Calculated properties

- Rh2In2Sn in P-3m1, No. 164: DFT-PBEsol D(E) averaged from about 0.2 eV below to about 0.2 eV above E_F 0.435 states/eV per atom, Hill-averaged shear modulus G_H 54.68 GPa, Young's modulus E in the Hill approximation 144.8 GPa, C11 208.0 GPa, C12 104.8 GPa, C13 96.12 GPa
- ordered In0.2Ga0.8Sb in I-4m2, No. 119: DFT-r2SCAN (remark: without LO-TO splitting) highest Γ-point phonon frequency 223 cm⁻¹
- WRu2In in P4/mmm, No. 123: r²SCAN+D3(BJ)-ATM+SOC D(E) averaged from about 0.2 eV below to about 0.2 eV above E_F 0.841 states/eV per atom, Fermi velocity averaged over the Fermi surface 4.167 10⁵ m/s
- CaPbC4N4S4 in C2, No. 5: DFT-HSE06 (remark: without LO-TO splitting) highest Γ-point phonon frequency 2152 cm⁻¹
- LaIrSb in P63/mmc: DFT-r2SCAN formation energy from the elements -0.94 eV/atom
- CaLaInSn in F-43m: DFT-HSE06 calculated energy gap 0.00 eV
- zinc blende Si0.5Ge0.5: DFT-r2SCAN cell length a 5.544 Å, theoretical density 3.926 g/cm3, mean nearest-neighbour (NN) spacing 2.401 Å, shortest Ge–X distance (X in the first shell) 2.401 Å, d_max from Ge to its first coordination shell 2.401 Å
- NbPd6Sn in P4/mmm: MACE-MPA-0 (machine-learned potential) V/N 16.2 Å³ per atom
- Cd4Zn2Se3STe2 in C2, No. 5: MACE-MPA-0 (machine-learned potential) Hill-averaged shear modulus G_H 15.71 GPa, Young's modulus E in the Hill approximation 41.98 GPa, highest Γ-point phonon frequency of the simulation cell 240.6 cm⁻¹, alloy formation enthalpy from the Imm2 parent compounds Cd2ZnS2Te and Cd2ZnSe2Te 1.543 meV per atom, Poisson's ratio from the Hill-averaged bulk and shear moduli 0.336, polycrystalline longitudinal sound velocity 3.493 km/s
- La3SnP4 in Pm-3m, No. 221: DFT-PBEsol Hill-averaged shear modulus G_H 35.66 GPa, Young's modulus E in the Hill approximation 92.15 GPa, highest Γ-point phonon frequency of the simulation cell 232.6 cm⁻¹, Poisson's ratio from the Hill-averaged bulk and shear moduli 0.292, polycrystalline longitudinal sound velocity 4.791 km/s, S-wave velocity of the polycrystalline material 2.596 km/s
- Mg3BeN2O in P4/mmm, No. 123: SCAN calculated energy gap 1.73 eV
- BaSrAg2P2 in P-3m1, No. 164, -1.2% biaxial strain in the (0001) plane: DFT-PBEsol strain energy 3.149 meV per atom, average in-plane stress (tensile positive) -1.794 GPa